In4Ba5Te4S7 (space group Imm2); r²SCAN+rVV10; constant-volume specific heat (Cv, 298 K): 0.253 J/g·K
rock-salt calcium selenide; r²SCAN+rVV10; constant-volume specific heat (Cv, 298 K): 0.398 J/g·K
ZnInGaSe3S (space group P1); r²SCAN+rVV10; constant-volume specific heat (Cv, 298 K): 0.315 J/g·K
Ga2Mg3Se6 (space group R3); r²SCAN+rVV10; constant-volume specific heat (Cv, 298 K): 0.370 J/g·K
Rb2PdTe2 (space group Immm); r²SCAN+rVV10; constant-volume specific heat (Cv, 298 K): 0.229 J/g·K
Ca3PbH2 (space group Cmcm); r2SCAN; constant-volume specific heat (Cv, 298 K): 0.322 J/g·K
SrCa2WN4 (space group Pmn21); r2SCAN; constant-volume specific heat (Cv, 298 K): 0.380 J/g·K
Ag2GaAlSe4 (space group I-4); r²SCAN+rVV10; constant-volume specific heat (Cv, 298 K): 0.298 J/g·K
B1 rubidium hydride; r²SCAN+rVV10; constant-volume specific heat (Cv, 298 K): 0.442 J/g·K
K2NaAlP2 (space group Ibam); r²SCAN+rVV10; constant-volume specific heat (Cv, 298 K): 0.723 J/g·K
CaI2·2H2O (space group C2/m); r²SCAN+rVV10; constant-volume specific heat (Cv, 298 K): 0.470 J/g·K
BiCa2Ba2PO (space group I4mm); r²SCAN+rVV10; constant-volume specific heat (Cv, 298 K): 0.269 J/g·K